r2SCAN+rVV10 predicts that amorphous Ge0.55Ba0.45O1.55 (remark: a learned potential made the glass) has a mass per unit volume of 4.945 g/cm^3, an E of 52.9 GPa, an average cation coordination of 5.63, a mean bond distance of 2.378 angstrom and a formation energy of -2.39 eV per atom.
r2SCAN with HSE06's shift predicts that amorphous La38Ti33Hf29 oxide (remark: a learned potential made the glass) has a theoretical Tauc bandgap Eg of 4.53 eV and a real part of the refractive index at 633 nm of 2.129.
r2SCAN with HSE06's shift gives amorphous Hf88Ta7Si5 oxide (remark: a learned potential made the glass) a theoretical Tauc bandgap Eg of 5.21 eV and a real part of the refractive index at 633 nm of 2.086.
r2SCAN+rVV10 predicts that amorphous Ta0.85Ge0.15Ox (remark: a learned potential made the glass) has a mass per unit volume of 6.976 g/cm^3, an E of 86.5 GPa, an average cation coordination of 5.36, a mean bond distance of 1.924 angstrom and a formation energy of -2.85 eV per atom.
r2SCAN+rVV10 predicts that amorphous Si0.64B0.28Ba0.08O1.78 (remark: a learned potential made the glass) has a mass per unit volume of 2.505 g/cm^3, an E of 50.9 GPa, an average cation coordination of 4.01, a mean bond distance of 1.754 angstrom and a formation energy of -2.90 eV per atom.
r2SCAN with HSE06's shift gives amorphous Hf45La39Zr16 oxide (remark: a learned potential made the glass) a theoretical Tauc bandgap Eg of 5.40 eV and a real part of the refractive index at 633 nm of 2.079.
r2SCAN with HSE06's shift gives amorphous aluminum zirconium oxynitride (Al0.79Zr0.21O1.07N0.357) (remark: a learned potential made the glass) a theoretical Tauc bandgap Eg of 4.24 eV and a real part of the refractive index at 633 nm of 1.952.
r2SCAN+rVV10 predicts that amorphous Ga0.3Se0.3Ge0.25As0.15 (remark: a learned potential made the glass) has a mass per unit volume of 5.011 g/cm^3, an E of 54.2 GPa, an average coordination number Z of 3.55, a mean bond distance of 2.473 angstrom and a formation energy of -0.243 eV per atom.
DFT-r2SCAN gives amorphous Ti0.77Ta0.23Ox (remark: a learned potential made the glass) a low-frequency dielectric constant of 27.7.
DFT-r2SCAN gives amorphous Sn0.39Zn0.34Ga0.14Mg0.13O1.46 (remark: a learned potential made the glass) a low-frequency dielectric constant of 14.5.
a learned potential predicts that amorphous Si57Y29Al14 oxynitride with 38% N has a density (d) of 3.587 g/cm^3, a number density n of 78.89 atoms/nm³ and a mean coordination of the cations of 4.787.
DFT-r2SCAN gives amorphous Fe73B12Cr9Al6 (remark: a learned potential made the glass) a mass per unit volume of 7.043 g/cm^3, an average coordination number Z of 12.4, a mean bond distance of 2.538 angstrom and a formation energy of 0.0877 eV per atom.
DFT-r2SCAN gives amorphous In0.5Ge0.3Si0.2O1.75 (remark: a learned potential made the glass) a low-frequency dielectric constant of 10.3.
r2SCAN with HSE06's shift gives melt-quenched amorphous 56.5Al2O3–38.7MgO–4.8La2O3 (mol%) (remark: a learned potential made the glass) a real part of the refractive index at 633 nm of 1.697.
r2SCAN with HSE06's shift gives amorphous Ge45Si15Se40 (remark: a learned potential made the glass; this method failed a lab check: Tauc gap, between like materials) a theoretical Tauc bandgap Eg of 0.899 eV.
r2SCAN with HSE06's shift predicts that amorphous Zr0.51Si0.35Hf0.14Ox (remark: a learned potential made the glass) has a theoretical Tauc bandgap Eg of 5.40 eV and a real part of the refractive index at 633 nm of 1.942.
r2SCAN with HSE06's shift predicts that amorphous Hf0.51Al0.26Ti0.23O1.87 (remark: a learned potential made the glass) has a theoretical Tauc bandgap Eg of 4.38 eV and a real part of the refractive index at 633 nm of 2.061.
r2SCAN with HSE06's shift gives amorphous Zr0.68Al0.17Si0.15O1.92 (remark: a learned potential made the glass) a theoretical Tauc bandgap Eg of 5.23 eV and a real part of the refractive index at 633 nm of 2.042.
r2SCAN+rVV10 predicts that amorphous boron aluminum silicon oxynitride (B0.53Al0.31Si0.16O0.926N0.436) (remark: a learned potential made the glass) has a mass per unit volume of 2.434 g/cm^3, an E of 104 GPa, an average cation coordination of 3.51, a mean bond distance of 1.609 angstrom and a formation energy of -2.18 eV per atom.
DFT-r2SCAN gives amorphous Mg0.5Al0.3Si0.2O1.35 (remark: a learned potential made the glass) a formation energy of -2.966 eV per atom.
DFT-r2SCAN gives amorphous As0.49Se0.28S0.23 (remark: a learned potential made the glass) a low-frequency dielectric constant of 10.5.
r2SCAN with HSE06's shift predicts that amorphous Te0.72Se0.23Ge0.05 (remark: a learned potential made the glass) has a real part of the refractive index at 1550 nm of 4.455.
r2SCAN+rVV10 gives amorphous La0.53Al0.41Zr0.06O1.53 (remark: a learned potential made the glass) a mass per unit volume of 5.214 g/cm^3, an E of 96.3 GPa, an average cation coordination of 5.78, a mean bond distance of 2.264 angstrom and a formation energy of -3.54 eV per atom.
r2SCAN with HSE06's shift predicts that amorphous Se0.39Sb0.31Ge0.23P0.07 (remark: a learned potential made the glass; this method failed a lab check: Tauc gap, between like materials) has a theoretical Tauc bandgap Eg of 0.489 eV.
r2SCAN+rVV10 gives amorphous zinc indium tin oxide (In/(Zn+In+Sn) = 0.13, Sn/(Zn+In+Sn) = 0.08) (remark: a learned potential made the glass) a mass per unit volume of 5.921 g/cm^3, an E of 101 GPa, an average cation coordination of 4.49, a mean bond distance of 2.022 angstrom and a formation energy of -1.60 eV per atom.
a learned potential predicts that amorphous Si0.44La0.37Al0.19O1.72 has a density (d) of 4.072 g/cm^3, a number density n of 69.21 atoms/nm³ and a mean coordination of the cations of 5.212.
DFT-r2SCAN gives amorphous Al0.39Ta0.36Ti0.25O1.98 (remark: a learned potential made the glass) a low-frequency dielectric constant of 15.0.
r2SCAN+rVV10 gives amorphous silicon boron calcium magnesium oxynitride (Si0.5B0.3Ca0.1Mg0.1O1.004N0.43) (remark: a learned potential made the glass) a mean bond distance of 1.767 angstrom and a formation energy of -2.28 eV per atom.
r2SCAN with HSE06's shift predicts that amorphous Si70C17B13 at 2.314 g/cm³ (remark: a learned potential made the glass; this method failed a lab check: refractive index) has a real part of the refractive index at 633 nm of 3.847.
r2SCAN with HSE06's shift predicts that amorphous SiH (atomic ratio Si:H = 55:45, density 1.691 g/cm³) (remark: a learned potential made the glass; this method failed a lab check: refractive index) has a real part of the refractive index at 633 nm of 2.776.
r2SCAN with HSE06's shift predicts that amorphous As0.35Se0.32Ge0.23In0.1 (remark: a learned potential made the glass; this method failed a lab check: Tauc gap, between like materials) has a theoretical Tauc bandgap Eg of 0.898 eV.
r2SCAN with HSE06's shift gives amorphous Te0.44Ge0.32Si0.24 (remark: a learned potential made the glass) a real part of the refractive index at 1550 nm of 3.995.